Relaxed structures from a DFT study of these cases:
- a layer of atomic H on the Pt(111) surface; 10.6 H atoms/nm²
- subsurface interstitial H under the Pt(111) surface
- inward diffusion of H at the Pt(111) surface
- outward diffusion of H at the Pt(111) surface
- the transition state for diffusion of H into the Pt(111) surface

They can include metastable forms, forms that only their symmetry keeps from distorting, and reference structures, such as a clean host or a free molecule. Many lattices were held, and may come from another functional. Learned potentials proposed many of the starting structures, and made any amorphous part.

A slab (5 H and 42 Pt atoms), relaxed in rev-vdW-DF2 with the first 14 atoms held:
47
Lattice="7.3901 0 0 -3.695 6.4 0 0 0 24.9" pbc="T T F"
Pt 4.223 0.61 5.5
Pt -0.528 1.524 5.5
Pt 2.111 2.438 5.5
Pt 4.751 3.352 5.5
Pt 0 4.267 5.5
Pt 2.639 5.181 5.5
Pt -2.112 6.095 5.5
Pt 5.807 0.305 7.781
Pt 1.056 1.219 7.781
Pt 3.695 2.133 7.781
Pt -1.056 3.048 7.781
Pt 1.584 3.962 7.781
Pt 4.223 4.876 7.781
Pt -0.528 5.79 7.781
Pt 2.643 0.912 10.05
Pt 0.53 2.745 10.049
Pt 5.279 1.828 10.058
Pt 3.169 3.657 10.058
Pt -1.582 4.571 10.058
Pt 1.057 5.485 10.064
Pt 3.694 6.399 10.05
Pt 4.223 0.609 12.339
Pt -0.527 1.522 12.32
Pt 2.115 2.439 12.32
Pt 4.753 3.351 12.332
Pt 0.004 4.262 12.338
Pt 2.645 5.182 12.338
Pt -2.106 6.093 12.321
Pt 5.811 0.305 14.629
Pt 1.061 1.218 14.604
Pt 3.7 2.131 14.625
Pt -1.049 3.045 14.624
Pt 1.592 3.96 14.629
Pt 4.228 4.876 14.625
Pt -0.525 5.786 14.631
Pt 2.676 0.892 16.964
Pt 5.276 1.805 16.974
Pt 0.535 2.777 16.963
Pt 3.16 3.673 16.973
Pt -1.556 4.572 16.974
Pt 1.063 5.483 16.988
Pt 3.668 6.38 16.963
H -0.518 1.538 17.878
H 2.133 2.423 17.879
H 4.76 3.346 17.882
H -2.117 6.085 17.879
H 1.057 5.49 18.554

A slab (5 H and 42 Pt atoms), relaxed in rev-vdW-DF2 with the first 14 atoms held:
47
Lattice="7.3901 0 0 -3.695 6.4 0 0 0 24.9" pbc="T T F"
Pt 4.223 0.61 5.5
Pt -0.528 1.524 5.5
Pt 2.111 2.438 5.5
Pt 4.751 3.352 5.5
Pt 0 4.267 5.5
Pt 2.639 5.181 5.5
Pt -2.112 6.095 5.5
Pt 5.807 0.305 7.781
Pt 1.056 1.219 7.781
Pt 3.695 2.133 7.781
Pt -1.056 3.048 7.781
Pt 1.584 3.962 7.781
Pt 4.223 4.876 7.781
Pt -0.528 5.79 7.781
Pt 2.629 0.917 10.047
Pt 5.273 1.829 10.047
Pt 3.162 3.663 10.047
Pt 7.384 0.003 10.061
Pt 0.521 2.746 10.055
Pt -1.59 4.574 10.054
Pt 1.049 5.489 10.054
Pt 4.209 0.614 12.315
Pt -0.545 1.53 12.332
Pt 2.098 2.444 12.316
Pt 4.739 3.358 12.315
Pt -0.013 4.272 12.328
Pt 2.628 5.184 12.331
Pt -2.123 6.103 12.333
Pt 5.789 0.306 14.62
Pt 1.038 1.227 14.623
Pt 3.679 2.137 14.595
Pt -1.072 3.05 14.617
Pt 1.569 3.968 14.616
Pt 4.209 4.88 14.621
Pt -0.547 5.797 14.617
Pt 7.369 0.003 16.979
Pt 2.587 0.901 16.956
Pt 5.29 1.811 16.952
Pt 0.498 2.727 16.964
Pt 3.148 3.696 16.952
Pt -1.617 4.593 16.964
Pt 1.057 5.491 16.963
H 4.174 0.607 17.869
H 2.089 2.462 17.872
H 4.744 3.348 17.87
H -0.022 4.27 17.874
H 3.674 6.397 18.544

A slab (5 H and 42 Pt atoms), relaxed in rev-vdW-DF2 with the first 14 atoms held:
47
Lattice="7.3901 0 0 -3.695 6.4 0 0 0 24.9" pbc="T T F"
Pt 4.223 0.61 5.5
Pt -0.528 1.524 5.5
Pt 2.111 2.438 5.5
Pt 4.751 3.352 5.5
Pt 0 4.267 5.5
Pt 2.639 5.181 5.5
Pt -2.112 6.095 5.5
Pt 5.807 0.305 7.781
Pt 1.056 1.219 7.781
Pt 3.695 2.133 7.781
Pt -1.056 3.048 7.781
Pt 1.584 3.962 7.781
Pt 4.223 4.876 7.781
Pt -0.528 5.79 7.781
Pt 0.003 0 10.05
Pt 5.28 1.831 10.048
Pt 2.642 0.915 10.052
Pt 0.53 2.744 10.052
Pt 3.166 3.655 10.056
Pt -1.584 4.57 10.052
Pt 1.056 5.485 10.05
Pt 4.224 0.609 12.317
Pt -0.527 1.526 12.316
Pt 2.109 2.439 12.331
Pt 4.755 3.351 12.326
Pt 0.004 4.267 12.328
Pt 2.641 5.177 12.319
Pt -2.108 6.095 12.319
Pt 5.8 0.299 14.59
Pt 1.06 1.231 14.608
Pt 3.703 2.133 14.611
Pt -1.044 3.045 14.622
Pt 1.592 3.96 14.636
Pt 4.228 4.87 14.606
Pt -0.537 5.789 14.617
Pt 5.286 1.831 16.945
Pt 1.067 5.492 16.949
Pt -3.689 6.393 16.89
Pt 2.624 0.918 16.952
Pt 0.539 2.755 17.016
Pt 3.186 3.706 16.986
Pt -1.612 4.609 16.979
H 4.213 0.627 17.873
H -0.536 1.493 17.878
H 2.151 2.475 17.908
H -0.026 4.308 17.9
H 4.541 3.999 18.085

A slab (5 H and 42 Pt atoms), relaxed in rev-vdW-DF2 with the first 14 atoms held:
47
Lattice="7.3901 0 0 -3.695 6.4 0 0 0 24.9" pbc="T T F"
Pt 4.223 0.61 5.5
Pt -0.528 1.524 5.5
Pt 2.111 2.438 5.5
Pt 4.751 3.352 5.5
Pt 0 4.267 5.5
Pt 2.639 5.181 5.5
Pt -2.112 6.095 5.5
Pt 5.807 0.305 7.781
Pt 1.056 1.219 7.781
Pt 3.695 2.133 7.781
Pt -1.056 3.048 7.781
Pt 1.584 3.962 7.781
Pt 4.223 4.876 7.781
Pt -0.528 5.79 7.781
Pt 2.639 0.912 10.05
Pt 5.279 1.83 10.053
Pt 0.53 2.742 10.052
Pt 3.166 3.653 10.054
Pt -1.582 4.569 10.051
Pt 1.055 5.488 10.052
Pt 3.696 6.396 10.054
Pt 4.225 0.606 12.325
Pt -0.529 1.52 12.32
Pt 2.113 2.431 12.327
Pt 4.754 3.353 12.327
Pt 0.001 4.261 12.325
Pt 2.639 5.175 12.32
Pt -2.106 6.092 12.323
Pt 5.806 0.299 14.604
Pt 1.063 1.219 14.609
Pt 3.694 2.12 14.615
Pt -1.052 3.041 14.624
Pt 1.589 3.963 14.613
Pt 4.232 4.862 14.61
Pt -0.534 5.784 14.623
Pt 7.368 0.001 16.908
Pt 2.633 0.907 16.999
Pt 5.321 1.797 16.963
Pt 0.521 2.722 16.961
Pt 3.166 3.679 16.95
Pt -1.588 4.555 17.009
Pt 1.1 5.479 16.957
H 4.28 0.587 17.897
H 2.106 2.467 17.892
H 4.735 3.315 17.888
H 0.041 4.247 17.888
H -2.167 6.108 17.893

A slab (5 H and 42 Pt atoms), relaxed in rev-vdW-DF2 with the first 14 atoms held:
47
Lattice="7.3901 0 0 -3.695 6.4 0 0 0 24.9" pbc="T T F"
Pt 4.223 0.61 5.5
Pt -0.528 1.524 5.5
Pt 2.111 2.438 5.5
Pt 4.751 3.352 5.5
Pt 0 4.267 5.5
Pt 2.639 5.181 5.5
Pt -2.112 6.095 5.5
Pt 5.807 0.305 7.781
Pt 1.056 1.219 7.781
Pt 3.695 2.133 7.781
Pt -1.056 3.048 7.781
Pt 1.584 3.962 7.781
Pt 4.223 4.876 7.781
Pt -0.528 5.79 7.781
Pt 7.388 0 10.057
Pt 2.643 0.913 10.056
Pt 5.278 1.83 10.056
Pt 0.53 2.742 10.055
Pt 3.168 3.656 10.053
Pt -1.584 4.57 10.055
Pt 1.056 5.485 10.054
Pt 4.225 0.605 12.332
Pt -0.529 1.523 12.326
Pt 2.111 2.437 12.329
Pt 4.75 3.351 12.332
Pt -0.001 4.267 12.33
Pt 2.64 5.175 12.329
Pt -2.109 6.095 12.325
Pt 5.797 0.299 14.618
Pt 1.056 1.216 14.612
Pt 3.69 2.135 14.624
Pt -1.051 3.038 14.62
Pt 1.586 3.966 14.63
Pt 4.226 4.865 14.617
Pt -0.528 5.786 14.631
Pt 0.017 0.013 16.922
Pt 2.595 0.887 16.974
Pt 5.302 1.811 16.964
Pt 0.503 2.701 16.97
Pt 3.169 3.661 17.004
Pt -1.593 4.583 16.97
Pt 1.049 5.492 17.016
H 4.192 0.637 17.899
H 2.074 2.4 17.902
H 4.792 3.334 17.898
H -0.026 4.223 17.894
H 2.675 5.227 17.9

A slab (5 H and 42 Pt atoms), relaxed in rev-vdW-DF2 with the first 14 atoms held:
47
Lattice="7.3901 0 0 -3.695 6.4 0 0 0 24.9" pbc="T T F"
Pt 4.223 0.61 5.5
Pt -0.528 1.524 5.5
Pt 2.111 2.438 5.5
Pt 4.751 3.352 5.5
Pt 0 4.267 5.5
Pt 2.639 5.181 5.5
Pt -2.112 6.095 5.5
Pt 5.807 0.305 7.781
Pt 1.056 1.219 7.781
Pt 3.695 2.133 7.781
Pt -1.056 3.048 7.781
Pt 1.584 3.962 7.781
Pt 4.223 4.876 7.781
Pt -0.528 5.79 7.781
Pt 3.164 3.656 10.048
Pt 0.001 0.001 10.058
Pt 2.641 0.912 10.054
Pt 5.278 1.83 10.052
Pt 0.523 2.742 10.051
Pt -1.581 4.576 10.051
Pt 1.057 5.483 10.053
Pt 4.227 0.599 12.32
Pt -0.533 1.528 12.332
Pt 2.099 2.442 12.314
Pt 4.758 3.363 12.309
Pt -0.001 4.267 12.339
Pt 2.639 5.179 12.323
Pt -2.106 6.1 12.331
Pt 3.697 2.135 14.541
Pt 5.792 0.305 14.623
Pt 1.062 1.234 14.622
Pt -1.047 3.036 14.647
Pt 1.584 3.977 14.633
Pt 4.236 4.872 14.603
Pt -0.544 5.798 14.651
H 3.65 2.103 16.36
Pt 3.682 6.391 16.894
Pt 0.532 2.708 17.01
Pt 3.15 3.755 17.013
Pt -1.598 4.562 16.99
Pt 1.065 5.475 16.995
Pt 2.547 0.837 17.12
Pt 5.343 1.78 17.094
H 4.762 3.39 17.938
H 0.014 4.244 17.915
H 4.256 0.548 17.977
H 1.648 1.964 18.152

A slab (5 H and 42 Pt atoms), relaxed in rev-vdW-DF2 with the first 14 atoms held:
47
Lattice="7.3901 0 0 -3.695 6.4 0 0 0 24.9" pbc="T T F"
Pt 4.223 0.61 5.5
Pt -0.528 1.524 5.5
Pt 2.111 2.438 5.5
Pt 4.751 3.352 5.5
Pt 0 4.267 5.5
Pt 2.639 5.181 5.5
Pt -2.112 6.095 5.5
Pt 5.807 0.305 7.781
Pt 1.056 1.219 7.781
Pt 3.695 2.133 7.781
Pt -1.056 3.048 7.781
Pt 1.584 3.962 7.781
Pt 4.223 4.876 7.781
Pt -0.528 5.79 7.781
Pt -1.583 4.574 10.046
Pt 2.641 0.915 10.056
Pt 5.274 1.831 10.05
Pt 0.529 2.74 10.05
Pt 3.164 3.656 10.055
Pt 1.055 5.486 10.054
Pt 3.692 6.399 10.056
Pt 4.22 0.606 12.333
Pt -0.541 1.524 12.317
Pt 2.105 2.434 12.336
Pt 4.752 3.362 12.317
Pt -0.002 4.26 12.321
Pt 2.633 5.175 12.329
Pt -2.113 6.096 12.325
Pt 5.784 0.29 14.619
Pt 1.014 1.224 14.614
Pt 3.717 2.16 14.613
Pt -1.06 3.034 14.636
Pt 1.577 3.961 14.64
Pt 4.21 4.865 14.618
Pt -0.539 5.745 14.626
H 2.677 0.959 15.557
Pt 3.666 6.381 16.911
Pt 5.283 1.778 16.991
Pt 0.491 2.691 17.004
Pt 3.14 3.674 16.998
Pt -1.637 4.573 16.994
Pt 1.048 5.471 17.003
Pt 2.544 0.849 17.308
H 4.719 3.335 17.903
H -0.023 4.239 17.891
H 4.279 0.578 17.988
H 2.066 2.516 17.986

A slab (5 H and 42 Pt atoms), relaxed in rev-vdW-DF2 with the first 14 atoms held:
47
Lattice="7.3901 0 0 -3.695 6.4 0 0 0 24.9" pbc="T T F"
Pt 4.223 0.61 5.5
Pt -0.528 1.524 5.5
Pt 2.111 2.438 5.5
Pt 4.751 3.352 5.5
Pt 0 4.267 5.5
Pt 2.639 5.181 5.5
Pt -2.112 6.095 5.5
Pt 5.807 0.305 7.781
Pt 1.056 1.219 7.781
Pt 3.695 2.133 7.781
Pt -1.056 3.048 7.781
Pt 1.584 3.962 7.781
Pt 4.223 4.876 7.781
Pt -0.528 5.79 7.781
Pt 2.646 0.912 10.056
Pt 5.281 1.83 10.052
Pt 0.534 2.741 10.052
Pt 3.167 3.653 10.051
Pt -1.581 4.568 10.051
Pt 1.059 5.489 10.051
Pt -3.69 6.398 10.054
Pt 4.235 0.605 12.333
Pt -0.52 1.518 12.318
Pt 2.117 2.433 12.331
Pt 4.756 3.351 12.322
Pt 0.014 4.266 12.322
Pt 2.649 5.172 12.318
Pt -2.098 6.091 12.322
Pt 5.8 0.278 14.606
Pt 1.093 1.207 14.611
Pt 3.708 2.125 14.626
Pt -1.042 3.05 14.593
Pt 1.606 3.954 14.634
Pt 4.239 4.856 14.61
Pt -0.518 5.783 14.634
H -0.696 2.019 16.043
Pt 3.715 6.358 16.905
Pt 2.625 0.867 17
Pt 3.187 3.683 16.997
Pt -1.585 4.576 16.995
Pt 1.101 5.465 16.99
Pt 5.274 1.774 17.091
Pt 0.591 2.714 17.094
H 4.776 3.386 17.94
H -0.01 4.273 17.92
H 4.185 0.503 17.96
H 2.196 2.405 17.96

A slab (5 H and 42 Pt atoms), relaxed in rev-vdW-DF2 with the first 14 atoms held:
47
Lattice="7.3901 0 0 -3.695 6.4 0 0 0 24.9" pbc="T T F"
Pt 4.223 0.61 5.5
Pt -0.528 1.524 5.5
Pt 2.111 2.438 5.5
Pt 4.751 3.352 5.5
Pt 0 4.267 5.5
Pt 2.639 5.181 5.5
Pt -2.112 6.095 5.5
Pt 5.807 0.305 7.781
Pt 1.056 1.219 7.781
Pt 3.695 2.133 7.781
Pt -1.056 3.048 7.781
Pt 1.584 3.962 7.781
Pt 4.223 4.876 7.781
Pt -0.528 5.79 7.781
Pt 2.638 0.914 10.047
Pt 5.28 1.827 10.047
Pt 3.169 3.659 10.047
Pt 0 0 10.057
Pt 0.529 2.745 10.054
Pt -1.582 4.57 10.054
Pt 1.054 5.485 10.054
Pt 4.215 0.607 12.314
Pt -0.529 1.524 12.327
Pt 2.115 2.446 12.314
Pt 4.757 3.345 12.314
Pt 0.001 4.266 12.337
Pt 2.64 5.179 12.327
Pt -2.11 6.096 12.327
Pt 5.754 0.316 14.608
Pt 1.092 1.259 14.608
Pt 3.696 2.133 14.622
Pt -1.045 3.043 14.637
Pt 1.584 3.973 14.637
Pt 4.24 4.825 14.608
Pt -0.537 5.784 14.637
H -3.695 6.399 15.512
Pt 2.599 0.889 16.989
Pt 5.322 1.808 16.989
Pt 0.521 2.712 17.002
Pt 3.165 3.706 16.989
Pt -1.607 4.595 17.003
Pt 1.087 5.496 17.002
Pt 0 0.001 17.214
H 4.215 0.603 17.901
H 2.11 2.45 17.901
H 4.762 3.348 17.901
H 0.001 4.267 17.887

A slab (5 H and 42 Pt atoms), relaxed in rev-vdW-DF2 with the first 14 atoms held:
47
Lattice="7.3901 0 0 -3.695 6.4 0 0 0 24.9" pbc="T T F"
Pt 4.223 0.61 5.5
Pt -0.528 1.524 5.5
Pt 2.111 2.438 5.5
Pt 4.751 3.352 5.5
Pt 0 4.267 5.5
Pt 2.639 5.181 5.5
Pt -2.112 6.095 5.5
Pt 5.807 0.305 7.781
Pt 1.056 1.219 7.781
Pt 3.695 2.133 7.781
Pt -1.056 3.048 7.781
Pt 1.584 3.962 7.781
Pt 4.223 4.876 7.781
Pt -0.528 5.79 7.781
Pt 7.387 0.001 10.05
Pt -1.584 4.57 10.049
Pt 2.646 0.918 10.052
Pt 5.279 1.831 10.052
Pt 0.53 2.739 10.052
Pt 3.161 3.658 10.052
Pt 1.054 5.491 10.05
Pt 4.227 0.613 12.337
Pt -0.53 1.527 12.326
Pt 2.111 2.44 12.34
Pt 4.741 3.346 12.315
Pt 0.015 4.266 12.314
Pt 2.636 5.182 12.322
Pt -2.112 6.115 12.305
H -1.563 4.567 14.014
Pt 5.802 0.308 14.629
Pt 1.078 1.229 14.627
Pt 3.695 2.15 14.64
Pt 1.583 3.963 14.646
Pt 4.167 4.891 14.637
Pt -1.028 2.981 14.667
Pt -0.484 5.844 14.668
Pt 0.009 0.011 16.922
Pt 2.605 0.901 17.018
Pt 5.317 1.806 17.016
Pt 0.53 2.717 17.019
Pt 3.175 3.703 17.012
Pt -1.598 4.6 17.011
Pt 1.099 5.493 17.017
H 4.228 0.602 17.929
H 2.115 2.454 17.935
H 4.771 3.356 17.919
H 0.001 4.269 17.904

A slab (5 H and 42 Pt atoms), relaxed in rev-vdW-DF2 with the first 14 atoms held:
47
Lattice="7.3901 0 0 -3.695 6.4 0 0 0 24.9" pbc="T T F"
Pt 4.223 0.61 5.5
Pt -0.528 1.524 5.5
Pt 2.111 2.438 5.5
Pt 4.751 3.352 5.5
Pt 0 4.267 5.5
Pt 2.639 5.181 5.5
Pt -2.112 6.095 5.5
Pt 5.807 0.305 7.781
Pt 1.056 1.219 7.781
Pt 3.695 2.133 7.781
Pt -1.056 3.048 7.781
Pt 1.584 3.962 7.781
Pt 4.223 4.876 7.781
Pt -0.528 5.79 7.781
Pt 0.53 2.735 10.045
Pt -1.59 4.571 10.048
Pt 1.057 5.496 10.045
Pt 7.386 0.001 10.054
Pt 2.645 0.915 10.059
Pt 5.276 1.833 10.059
Pt 3.159 3.657 10.056
Pt 4.221 0.611 12.349
Pt -0.541 1.529 12.334
Pt 2.106 2.436 12.345
Pt 4.728 3.348 12.331
Pt 0.026 4.264 12.285
Pt 2.639 5.183 12.33
Pt -2.124 6.118 12.318
H -1.091 4.475 13.704
Pt 5.79 0.297 14.632
Pt 1.054 1.234 14.633
Pt 4.194 4.882 14.638
Pt 3.681 2.148 14.651
Pt -1.071 2.987 14.698
Pt 1.577 3.965 14.651
Pt -0.528 5.851 14.698
Pt 7.384 0.005 16.918
Pt 2.588 0.9 17.035
Pt 5.302 1.798 17.03
Pt 0.514 2.715 17.024
Pt 3.161 3.701 17.009
Pt -1.615 4.597 17.023
Pt 1.082 5.489 17.023
H 4.211 0.594 17.942
H 2.098 2.456 17.942
H 4.749 3.351 17.927
H -0.009 4.263 17.914

A slab (5 H and 42 Pt atoms), relaxed in rev-vdW-DF2 with the first 14 atoms held:
47
Lattice="7.3901 0 0 -3.695 6.4 0 0 0 24.9" pbc="T T F"
Pt 4.223 0.61 5.5
Pt -0.528 1.524 5.5
Pt 2.111 2.438 5.5
Pt 4.751 3.352 5.5
Pt 0 4.267 5.5
Pt 2.639 5.181 5.5
Pt -2.112 6.095 5.5
Pt 5.807 0.305 7.781
Pt 1.056 1.219 7.781
Pt 3.695 2.133 7.781
Pt -1.056 3.048 7.781
Pt 1.584 3.962 7.781
Pt 4.223 4.876 7.781
Pt -0.528 5.79 7.781
Pt 1.058 5.494 10.048
Pt 3.698 6.392 10.045
Pt 2.639 0.911 10.059
Pt 5.27 1.835 10.052
Pt 0.531 2.743 10.051
Pt 3.163 3.654 10.059
Pt -1.589 4.567 10.052
Pt 4.215 0.618 12.346
Pt -0.551 1.484 12.298
Pt 2.125 2.434 12.338
Pt -0.001 4.315 12.311
Pt 2.635 5.171 12.332
Pt -2.119 6.099 12.335
Pt 4.746 3.361 12.352
H 0.009 2.839 13.385
Pt 5.773 0.314 14.634
Pt 1.053 1.216 14.648
Pt 4.204 4.886 14.634
Pt 3.671 2.138 14.651
Pt -1.111 3.063 14.733
Pt 1.588 3.988 14.669
Pt -0.552 5.801 14.657
Pt 7.359 0.012 16.92
Pt 2.574 0.905 17.014
Pt 5.283 1.808 17.038
Pt 0.493 2.721 17.028
Pt 3.145 3.712 17.012
Pt -1.638 4.614 17.041
Pt 1.055 5.502 17.009
H 4.186 0.605 17.941
H 2.088 2.459 17.929
H 4.73 3.363 17.941
H -0.021 4.278 17.914

A slab (5 H and 42 Pt atoms), relaxed in rev-vdW-DF2 with the first 14 atoms held:
47
Lattice="7.3901 0 0 -3.695 6.4 0 0 0 24.9" pbc="T T F"
Pt 4.223 0.61 5.5
Pt -0.528 1.524 5.5
Pt 2.111 2.438 5.5
Pt 4.751 3.352 5.5
Pt 0 4.267 5.5
Pt 2.639 5.181 5.5
Pt -2.112 6.095 5.5
Pt 5.807 0.305 7.781
Pt 1.056 1.219 7.781
Pt 3.695 2.133 7.781
Pt -1.056 3.048 7.781
Pt 1.584 3.962 7.781
Pt 4.223 4.876 7.781
Pt -0.528 5.79 7.781
Pt 5.272 1.829 10.047
Pt -1.584 4.57 10.046
Pt 2.638 0.911 10.056
Pt 0.528 2.735 10.052
Pt 3.16 3.652 10.06
Pt 1.053 5.48 10.054
Pt 3.691 6.392 10.054
Pt 4.215 0.594 12.325
Pt -0.542 1.512 12.311
Pt 2.103 2.425 12.343
Pt 4.751 3.348 12.319
Pt -0.004 4.247 12.323
Pt 2.63 5.163 12.334
Pt -2.114 6.084 12.327
Pt 5.784 0.266 14.602
Pt 1.015 1.205 14.614
Pt 3.711 2.137 14.61
Pt -1.056 3.018 14.632
Pt 4.212 4.842 14.622
Pt -0.542 5.723 14.634
Pt 1.582 3.941 14.656
H 2.676 0.925 15.569
Pt 5.283 1.767 16.932
Pt 3.665 6.373 16.9
Pt 0.486 2.678 17.007
Pt 3.152 3.651 17.021
Pt -1.648 4.544 17.016
Pt 1.037 5.456 17
Pt 2.556 0.847 17.324
H -0.034 4.223 17.905
H 4.291 0.583 17.973
H 2.077 2.503 18.006
H 4.495 3.962 18.122

A slab (5 H and 42 Pt atoms), relaxed in rev-vdW-DF2 with the first 14 atoms held:
47
Lattice="7.3901 0 0 -3.695 6.4 0 0 0 24.9" pbc="T T F"
Pt 4.223 0.61 5.5
Pt -0.528 1.524 5.5
Pt 2.111 2.438 5.5
Pt 4.751 3.352 5.5
Pt 0 4.267 5.5
Pt 2.639 5.181 5.5
Pt -2.112 6.095 5.5
Pt 5.807 0.305 7.781
Pt 1.056 1.219 7.781
Pt 3.695 2.133 7.781
Pt -1.056 3.048 7.781
Pt 1.584 3.962 7.781
Pt 4.223 4.876 7.781
Pt -0.528 5.79 7.781
Pt 0.535 2.73 10.037
Pt -1.599 4.572 10.037
Pt 1.064 5.5 10.037
Pt 0 0 10.061
Pt 2.645 0.913 10.065
Pt 5.277 1.836 10.065
Pt 3.162 3.653 10.065
Pt 0.001 4.268 12.236
Pt -0.533 1.524 12.335
Pt 2.642 5.178 12.335
Pt -2.109 6.101 12.335
Pt 4.228 0.612 12.35
Pt 2.11 2.434 12.351
Pt 4.748 3.358 12.35
H 0.001 4.268 14.05
Pt 5.797 0.287 14.636
Pt 1.045 1.239 14.636
Pt 4.246 4.878 14.635
Pt 3.696 2.135 14.663
Pt -1.107 2.982 14.691
Pt 1.67 3.952 14.692
Pt -0.559 5.872 14.691
Pt 0.001 0.001 16.913
Pt 2.594 0.905 17.042
Pt 5.313 1.796 17.041
Pt 0.517 2.717 17.027
Pt 3.182 3.704 17.041
Pt -1.6 4.597 17.026
Pt 1.086 5.491 17.027
H 4.221 0.597 17.948
H 2.102 2.45 17.948
H 4.766 3.358 17.948
H 0.001 4.268 17.925

A slab (5 H and 42 Pt atoms), relaxed in rev-vdW-DF2 with the first 14 atoms held:
47
Lattice="7.3901 0 0 -3.695 6.4 0 0 0 24.9" pbc="T T F"
Pt 4.223 0.61 5.5
Pt -0.528 1.524 5.5
Pt 2.111 2.438 5.5
Pt 4.751 3.352 5.5
Pt 0 4.267 5.5
Pt 2.639 5.181 5.5
Pt -2.112 6.095 5.5
Pt 5.807 0.305 7.781
Pt 1.056 1.219 7.781
Pt 3.695 2.133 7.781
Pt -1.056 3.048 7.781
Pt 1.584 3.962 7.781
Pt 4.223 4.876 7.781
Pt -0.528 5.79 7.781
Pt 0 0 10.049
Pt 2.644 0.913 10.053
Pt 5.278 1.832 10.053
Pt 0.53 2.743 10.052
Pt 3.165 3.654 10.053
Pt -1.584 4.569 10.052
Pt 1.055 5.488 10.053
Pt 4.231 0.61 12.328
Pt -0.529 1.523 12.317
Pt 2.108 2.432 12.328
Pt 4.748 3.358 12.328
Pt 0 4.267 12.329
Pt 2.642 5.18 12.317
Pt -2.111 6.097 12.317
Pt 5.803 0.294 14.62
Pt 1.05 1.229 14.619
Pt 3.696 2.134 14.631
Pt -1.093 2.999 14.627
Pt 1.646 3.953 14.627
Pt 4.236 4.877 14.619
Pt -0.55 5.848 14.627
H 0.001 4.267 15.311
Pt 0.002 0 16.905
Pt 2.602 0.897 17.002
Pt 5.315 1.803 17.002
Pt 3.174 3.7 17.002
Pt 0.519 2.7 17.051
Pt -1.613 4.602 17.052
Pt 1.1 5.497 17.052
H 4.21 0.593 17.928
H 2.106 2.46 17.928
H 4.775 3.348 17.928
H 0.002 4.267 17.94
